Task: estimate the PBE0-D3(BJ)/SMD//B3LYP-D4 result for HF-induced splitting of In(OH)F(H₂O)-OIn(OH)₂(H₂O) (In₂O₃ model cluster) at its In–O bond with H₃O⁺ as co-reactant under aqueous conditions (3 further explicit waters, etchant at 1 mol/L, its parts already together, a path on which the metal first binds the new group) (remark: this method missed its lab check; a structure keeps a stray imaginary mode; the metal has fewer neighbors than in many solids, so may react far more easily than its film; the metal may hold too few waters; ωB97M-V's barriers on metals are below measured ones; forms with a further bridge, which can be much lower, were left out).
Answer: Gibbs energy barrier at 25 °C (largest rise from the reactants or any minimum reached first) 53.9 kJ/mol and log10 of the Eyring rate per bond in s⁻¹ (25 °C, 1 mol/L of preassociated etchant) 3.3

Task: estimate the PBEsol at r2SCAN's lattice result for a defect pair of C on the O site and Ga on the Zr site in monoclinic zirconium dioxide (P2₁/c) (charge +1, at a 3-fold site of O, C1 symmetry, local vibrational mode: the highest of 2) (remark: its lab check passed, but had no case like this; the structure may be metastable in r2SCAN).
Answer: harmonic wavenumber 1004 cm-1

Q: What does harmonic transition-state theory on r2SCAN+rVV10//rev-vdW-DF2 give for the reaction Ti(CH3)2Cp2* → Ti(cyclo[CCHCHCHCH])(CH3)2(Cp)* + H* on Si-terminated C54-TiSi2(111) precovered with 8.8 Cl per nm² (1.82 nm² cell) (remark: the same calculation in rev-vdW-DF2 missed its lab check on clean surfaces' barriers; the barrier may be far too high, as the path may not begin at the reactant's lowest pose; the surface itself rearranges; counts from the reactant's rearranged layer; the top may be too high, as its layer is in a higher form than the reactant's; may include a further rebuilding of the surface; may be too fast, as any rise to the separated fragments isn't counted)?
A: The log10 of the reaction probability per collision from the gas (300 °C, if the layer doesn't block it) is -24.0.

Task: estimate the optB88-vdW//rev-vdW-DF2 result for the reaction Cu(P(CH3)3)Cp(g) + 1/6 (CH3)3CNH2(g) → Cu(s) + CpH(g) + P(CH3)3(g) + 1/6 CH3CCH(g) + 1/6 HCN(g) (remark: this method missed its lab check, putting depositions too far uphill).
Answer: electronic reaction energy 0.50 eV, reaction free energy with each gas at 1 bar (200 °C) -0.39 eV, reaction free energy with each gas at 1 bar (300 °C) -0.55 eV and reaction free energy with each gas at 1 bar (400 °C) -0.70 eV

Task: estimate the r2SCAN-D4/SMD//B3LYP-D4 result for the aqueous oxidation of the Si-Si bond of SiH(OSiH3)2-SiH3 (a cluster model of silicon's native oxide) by H2O2 with F⁻ (3 further explicit waters, etchant at 1 mol/L, its parts already together, multistep oxidation) (remark: this method missed its lab check; the change with temperature is unreliable).
Answer: log10 of the Eyring rate per bond in s⁻¹ (80 °C, 1 mol/L of preassociated etchant) 5.3

Q: What does ωB97M-V/SMD//B3LYP-D4 give for the first transition state for Ti-O bond cleavage by F⁻ in the TiO₂ cluster model TiF₃-OTi(OH)₃ in water (3 further explicit waters, etchant at 1 mol/L, a path on which the metal first binds the new group; at this point: Ti-F forms and H transfer)?
A: The Ti-O Wiberg bond order (bond to the leaving group) is 0.69 and the Ti-F Wiberg bond order (forming bond) is 0.13.

Q: What does HSE06 ΔSCF on r2SCAN geometries give for Pb on the Ga site in GaN (gallium nitride) (charge -1, atom: Pb with 4 N at 2.33 to 2.41 Å, part of the defect) (remark: such values missed their lab check, which had only other elements; the frozen core may make Pb's shifts too large)?
A: The core-level Pb 4f binding-energy shift (relative to Pb on Ga's site at charge +1) is -2.26 eV.

Task: estimate the ωB97M-V//ωB97X-D3(BJ) result for the IrH(PF₃)₃···HI precursor complex on the gas-phase oxidative-addition pathway to IrH₂I(PF₃)₃ (singlet) (remark: not checked against measurements).
Answer: enthalpy at 298 K relative to the separated reactants -53.4 kJ/mol

Task: estimate the ωB97X-D3(BJ) result for gaseous La(NH2)(OiPr)2⁻ (doublet, anion of: amidodiisopropoxolanthanum).
Answer: Hirshfeld charge on the La atom 0.24 e, Hirshfeld charge on the amido ligand -0.38 e, Hirshfeld charge on each isopropoxo ligand -0.42 e, Hirshfeld spin population on the La atom 0.95, Hirshfeld spin population on the amido ligand 0.01 and Hirshfeld spin population on each isopropoxo ligand 0.02

Q: What does LDA give for polar orthorhombic (Pca21) Hf0.5Zr0.5O2 with Ta on 12.5% of the cation sites and N on 6.25% of the anion sites (stress-free, one quasi-random Hf14Zr14Ta4O60N4 cell, uniform polarization reversal with oxygen crossing the cation planes, through Pbcm) (remark: not checked against measurements)?
A: The switching barrier is 138.1 meV per formula unit, the energy of the reversed state relative to the start, with the dopants left in place is 4.8 meV per formula unit and the spontaneous polarization (half the charge switched along c) is 66.6 μC/cm².

Q: What does r2SCAN+rVV10 give for the band of the C-C stretch of CH3 bonded to C (2 modes per cell) at the reacting site after the step ZnEt2 → ZnEt* + Et* on Ir(111) (clean) (1.0 nm² cell) (remark: such values missed their lab check in r2SCAN+rVV10; noisy force constants; the product may have lower forms)?
A: The harmonic wavenumber (intensity-weighted mean) is 1006 cm-1 and the harmonic wavenumber with D in place of H is 882 cm-1.

Q: What does r2SCAN give for interstitial Ga near the interface of a-SiO₂ on a-InGaZnO₄ (interface model 2) (2.3 Å into the amorphous SiO2 from interface 2, bonded to 4 O at charge +3, bonded to 1 O at charge +1) (remark: one site in one model; a metastable level in HSE06; its depth differs with its charge; the same calculation in HSE06 missed its lab check)?
A: The transition level above valence band of amorphous InGaZnO4 (+2/+1) is 1.01 eV.

Q: What does rev-vdW-DF2 give for SiHSiH/Rh(100) (remark: an adsorbate has partly split)?
A: The net Bader charge on the adsorbate is 1.40 e, the work function change on adsorption (one adsorbate per 1.16 nm²) is -0.07 eV and the highest harmonic wavenumber of the adsorbate is 2087 cm-1.

Task: estimate the r2SCAN+rVV10//rev-vdW-DF2 result for the reaction Sc(MeCp)3* → Sc(MeCp)2* + (MeCp)* on Al/Sc-terminated Al3Sc(111) precovered with 6.9 CH3 per nm² (2.03 nm² cell) (remark: the same calculation in rev-vdW-DF2 missed its lab check on clean surfaces' barriers; only an estimate, as no saddle converged; it binds differently on the clean surface; the clean surface's value is doubtful).
Answer: energy of the transition state less that on the clean surface, both relative to the gas 2.22 eV

Q: What does r2SCAN+rVV10 give for the reaction SiH3* → SiH2* + H* (further dissociation; following SiH3(NiPr2) → SiH3* + NiPr2*; the grafted Si is bonded to one N of the surface) on bare β-Si3N4(0001) (1.50 nm² cell) (remark: charges from the smooth valence density)?
A: The Bader charge of the reacting N atom at the transition state is -2.11 e, the Bader charge of the reacting Si atom at the transition state is 2.63 e and the Bader charge of the reacting H atom at the transition state is -0.71 e.

Task: estimate the HSE06 result for vanadium on the Si site in sinoite (disilicon dinitride oxide) (net spin 2 μB at charge -1 and 3 μB at charge -2) (remark: such barriers missed their lab check, and real ones can be far lower).
Answer: classical capture barrier from the configuration-coordinate curves (electron capture at charge -1) 0.12 eV and Marcus capture barrier (electron capture at charge -1) 0.12 eV